Computed values

| Formula | Symmetry | Case | Theory | Remark | Result |
|---|---|---|---|---|---|
| gaseous RuOBr⁺ | - | singlet, cation of: bromooxoruthenium | ωB97X-D3(BJ) | a ground state's spin is unsure | Ru-O distance 1.562 Å; Ru-Br distance 2.274 Å; Br-Ru-O angle 145 degrees |
| a single Mo adatom on Co(0001) with Ga in a quarter of its top layer | - | - | RPBE | not checked against measurements; the added element's arrangement is assumed | hopping diffusion barrier in the easiest direction 0.894 eV; barrier for exchange with a surface atom 1.257 eV |
| wurtzite gallium nitride | P6_3mc, #186 | Si on the Ga site, q = +1, without phonon-carrier scattering, orientational average | r2SCAN + T-matrix and Boltzmann transport | this method missed its lab check on dopants that give free carriers; the defect's scattering is probably a little low | threshold defect concentration (lowering the lattice thermal conductivity at 300 K by 10%) 1.4e+19 cm⁻³; threshold defect concentration (lowering the lattice thermal conductivity at 300 K by 50%) 3.1e+20 cm⁻³ |
| gas-phase reaction Ti(C5Me5)(OMe)3 + NH3 → Ti(NH2)(OMe)3 + C5Me5H | - | - | r2SCAN-D4//PBE0-D3(BJ) | not checked against measurements; the barrier from the reactants' complex may be much higher | activation enthalpy at 298 K (one step, from separated reactants) 136.1 kJ/mol |
| surface reaction SiCl3N(C(CH3)(NCH3))(CH3)(ads) → Me-amd(ads) + SiCl3(ads) on RhSi(011) (MnP structure, Si termination, b < a < c) | - | Me-amd: N,N'-dimethylacetamidinate | harmonic transition-state theory on RPBE//rev-vdW-DF2 | a lower path, on which other bonds change too, may exist; only an estimate, as no saddle converged | log10 of the backward rate constant in s⁻¹ (300 °C, per site at unit coverages) -9.9; log10 of the reaction probability per collision from the gas (300 °C) -22.2 |
| HCOOH(a) → HCO(a) + OH(a) on fluorine-precovered iridium (111) at 11.6 F nm⁻² | - | slab cell with a surface area of 1.03 nm² | r2SCAN+rVV10//rev-vdW-DF2 | the same calculation in rev-vdW-DF2 missed its lab check on clean surfaces' barriers | activation barrier from the adsorbed reactant 0.68 eV; reverse activation barrier from the separately adsorbed products 0.39 eV; energy of the transition state less that on the clean surface, both relative to the gas -0.74 eV |
| Co(cyclo[CCHCHCHCH]) adsorbed on Co/Si-terminated CoSi(100) | - | - | optB88-vdW//rev-vdW-DF2 | the same calculation in rev-vdW-DF2 missed its lab check | formation energy (against Co(s), CH4(g) and H2(g)) 5.16 eV |
| non-crystalline In-Ga oxide of metal composition In:Ga = 2:1 | - | In atom (bonded to 4 O at 2.02 to 2.21 Å), melt-quench model no. 1, without defects | HSE06 on r2SCAN geometries | such values missed their lab check, which had only other elements; a learned potential made the glass | quadrupole coupling C_Q of ¹¹⁵In -398 MHz |
| non-crystalline In–Ga–Zn oxide with [In]:[Ga]:[Zn] = 4:2:3 | - | Zn atom (bonded to 4 O; 2.95 Å from the defect) at interstitial H (charge -1; as H on metal; nearest metals Zn at 1.8 Å, In at 1.9 Å, Zn at 3.0 Å, Zn at 3.1 Å and In at 3.2 Å) | r2SCAN | not checked against measurements; a learned potential made the glass; usually not the lowest form at this charge; without the cell's charged background, about 0.2 eV higher per unit of positive charge; with the core hole its sign may differ | initial-state Zn 1s binding-energy shift (relative to its element's mean in the defect-free film) -0.17 eV; initial-state Zn 1s binding-energy shift (relative to the same atom without the defect) -0.06 eV |
| θ-copper dialuminide | - | monocrystalline, zero surface specularity, mean over crystallographic orientations | r2SCAN + a Boltzmann size-effect model | not checked against measurements; its bulk resistivity comes from a calculation that missed its lab check | square-wire resistivity at 295 K (5 nm wide) 21.2 μΩ cm; square-wire resistivity at 295 K (10 nm wide) 13.3 μΩ cm; square-wire resistivity at 295 K (20 nm wide) 9.29 μΩ cm; square-wire resistivity at 295 K (50 nm wide) 6.88 μΩ cm |
| gas-phase reaction Pt(MeCp)Me3 + SiH4 → Pt(MeCp)HMe2 + SiH3Me | - | - | ωB97M(2)//PBE0-D3(BJ) | not checked against measurements; oxidative addition wasn't searched | activation enthalpy at 298 K (one step, from separated reactants) 181.9 kJ/mol |
| InGaZnO4 in the amorphous state | - | O atom (bonded to 3 In at 2.08 to 2.14 Å), melt-quench model no. 2, without defects | HSE06 on r2SCAN geometries | such values missed their lab check; a learned potential made the glass | quadrupole coupling C_Q of ¹⁷O 5.21 MHz |
| reaction GaH2Cl⁺(g) → GaH2⁺(g) + Cl(g) | - | - | ωB97M-V//ωB97X-D3(BJ) | not checked against measurements | dissociation energy at 0 K 0.84 eV |
| reactant complex of the gas-phase silylation Ti(N(CH3)2)4 + SiH4 → Ti(N(CH3)2)3(SiH3) + HN(CH3)2 | - | S = 0 | ωB97M-V//ωB97X-D3(BJ) | not checked against measurements | enthalpy at 298 K relative to the separated reactants -10.5 kJ/mol |
| the gas-phase reaction Zn(C2H5)Cl → ZnHCl + C2H4 | - | - | CCSD(T)//PBE0-D3(BJ) | the same calculation in ωB97M-V missed its lab check on main-group barriers | activation enthalpy at 298 K (one step) 216.0 kJ/mol |
| Si(OH)2F-NHSiH3 + HF reaction in water (Si–N bond breaking, silicon nitride cluster model) | - | plus 3 explicit H2O, etchant conc. 1 M, proceeding associatively | r2SCAN-D4/SMD//B3LYP-D4 | this method missed its lab check; the change with temperature is unreliable; ωB97M-V's Si-N barriers are far below those from measured etch rates | log10 of the Eyring rate per bond in s⁻¹ (80 °C, 1 mol/L of etchant) 6.4 |
| Cl2 adsorbed on a free monolayer of MoS2, with one top S in 16 missing | - | coverage 0.72 per nm², intact | r2SCAN+rVV10 | at best metastable, as a reacted form is lower in r2SCAN+rVV10 | net Bader charge on the adsorbate -0.09 e; vacuum level shift on adsorption 0.27 eV |
| gas-phase reaction CoCl2(C2H4) → CoCl2 + C2H4 | - | - | a collision-limit estimate on ωB97M(2)//PBE0-D3(BJ) | not checked against measurements | log10 of an upper bound on the high-pressure rate constant in s⁻¹ (200 °C) 10.2; log10 of an upper bound on the high-pressure rate constant in s⁻¹ (300 °C) 11.2; log10 of an upper bound on the high-pressure rate constant in s⁻¹ (400 °C) 11.9 |
| gaseous Al(C2H5)Br2 | - | - | PBE0-D3(BJ) | - | Al-Br distance (centre to ligand) 2.248 Å; Al-C distance (centre to ligand) 1.94 Å; intrinsic atomic orbital charge on the central Al 0.92 e; Bader charge on the central Al 2.28 e |
| α-alumina | R-3c, #167 | Be on the Al site, most favourable atomic arrangement for each defect charge | DD-r2SCAN | the supercell may bias an open shell's anisotropy; not checked against measurements | slope of the formation energy with tensile biaxial strain in the (001) plane (charge 0) 55 meV/%; slope of the formation energy with tensile strain under uniaxial stress along [100] (charge 0, minimum over orientations) 12 meV/%; slope of the formation energy with tensile strain under uniaxial stress along [100] (charge 0, maximum over orientations) 23 meV/% |
| BN | F-43m | As on B's site, neutral, 1e20 defects/cm³ | HSE06 (partly with r2SCAN force constants) + T-matrix and Boltzmann transport | the same calculation in r2SCAN missed its lab check; from a small supercell, whose images affect the defect strongly | lattice thermal conductivity at 200 K 450 W/(m K); lattice thermal conductivity at 400 K 247 W/(m K); lattice thermal conductivity at 600 K 218 W/(m K) |
| SiH3N(CH3)2 + SiH2I2 → SiH3I + SiH2IN(CH3)2 (gas-phase ligand exchange) | - | - | ωB97X-D3(BJ) | - | Si-N distance (reacting bond in the first reactant) 1.72 Å; Si-N Mayer bond order (reacting bond in the first reactant) 1.11; Hirshfeld charge on the Si in the first reactant 0.34 e; Si-I distance (reacting bond in the second reactant) 2.41 Å; Si-I Mayer bond order (reacting bond in the second reactant) 1.18; Hirshfeld charge on the Si in the second reactant 0.24 e |
| HF adsorbed on hydroxylated MgO(111), with 13.1 bridging OH per nm² | - | adsorbed as the whole molecule, 1.09 per square nanometre | rev-vdW-DF2//r2SCAN+rVV10 | not checked against measurements; at best metastable, as a reacted form is lower in r2SCAN+rVV10 | adsorption energy (negative if bound) -0.83 eV |
| A15 Mo3Sn | - | cell and coordinates from the r²SCAN meta-GGA | r2SCAN + SOC | - | product ρλ of resistivity and mean free path (constant mean free path) 10.0 ×10⁻¹⁶ Ω m² |